First-principles data

revPBE predicts that BaPbCu4O4 (space group I-4m2) has a CBM effective mass of 0.85 m0.
PBE gives Al4As3PO16 (space group I-4) a lattice parameter along the a axis of 7.277 Å, a c-axis lattice parameter of 15.20 Å, a mass per unit volume of 2.556 g/cc, a nearest-neighbor distance averaged over all atoms of 1.679 Å, a shortest Al nearest-neighbour distance of 1.755 Å and a longest Al–neighbour distance in the first coordination sphere of 1.766 Å.
PBE gives LiScS2 (space group R-3m) (-3% biaxial strain in the (0001) plane) (remark: without LO-TO splitting) a highest Γ-point phonon frequency of 387 cm-1.
r²SCAN gives TlZnLuC2 (space group P-4m2, No. 115) (remark: doubtful: it includes the strain energy of another functional's geometry) a ΔEf of 0.69 eV atom⁻¹.